First-principles data

| Compound | Case | Method | Remark | max. stable charge state q [e] | Minimum stable charge state [e] |
|---|---|---|---|---|---|
| zinc-blende BP | Ar_i defect | r2SCAN with HSE06 band edges | the carriers may be the host's own; a lower state may be missing | 1 | 0.00 |